Computed values

compound, symmetry, case, theory, remark, result
Al8SbAs7, "F-43m, cubic", "C atom occupying an Al lattice site, an ordered alloy, on the 16e site with 3 As + 1 Sb neighbours at a mean 2.49 Å", HSE, this method missed its lab check, transition level ε(+/0) measured from the VBM 1.24 eV; transition level ε(+/0) measured down from the CBM 0.42 eV
an extra Mn atom in amorphous Si2N2O, -, mean over cells' lowest sites, PBEsol on r²SCAN geometries, not checked against measurements; a learned potential made the glass; the guest binds to a flaw of the glass in some cells, transition level ε(2+/+) measured from the VBM 0.90 eV
Al2SbAs, "P-4m2, tetragonal", "Bi atom occupying an Al lattice site, an ordered alloy", DD-RSH-CAM, "spin-orbit coupling matters here, and is left out; a charge may not be stable", transition level ε(2+/+) measured from the VBM 0.21 eV; transition level ε(2+/+) measured down from the CBM 1.21 eV
alpha-Al2O3, "R-3c, rhombohedral", "Pt at an interstitial site, net spin 1 μB at charge +3 and 0 μB at charge +2", HISS, the same atoms are lower as another defect; this method missed its lab check, transition level ε(3+/2+) measured from the VBM 3.36 eV; transition level ε(3+/2+) measured down from the CBM 6.08 eV
Al7BN8, Cm, "C on B's site, an ordered alloy", DD-RSH-CAM, a charge may not be stable; the carriers may be the host's own; this method missed its lab check, transition level ε(2-/3-) measured from the VBM 5.81 eV; transition level ε(2-/3-) measured down from the CBM 0.08 eV
ZrSiO4, "I41/amd, tetragonal", "F atom occupying an O lattice site, net spin 0 μB at charge +1 and 1 μB at charge 0", HISS, one charge is never the lowest (negative U); this method missed its lab check, transition level ε(+/0) measured from the VBM 6.39 eV; transition level ε(+/0) measured down from the CBM 1.03 eV
C, Fd-3m, "Zr on C's site, in its lowest form at each charge", HSE, -, transition level ε(0/-) measured from the VBM 4.86 eV; linear pressure coefficient of ε(0/-1) − E_VBM 4 meV/GPa; d[EC − ε(0/-1)]/dP 2 meV/GPa
monoclinic As2Se3, -, Co at an interstitial site, r²SCAN+rVV10 with HSE06 band edges, a lower state may be missing; less sure for a partly filled d or f shell; a charge may not be stable, transition level ε(+/0) measured from the VBM 1.31 eV; transition level ε(+/0) measured down from the CBM 0.68 eV; transition level ε(0/-) measured from the VBM 1.36 eV; transition level ε(0/-) measured down from the CBM 0.64 eV; transition level ε(-/2-) measured from the VBM 1.94 eV; transition level ε(-/2-) measured down from the CBM 0.06 eV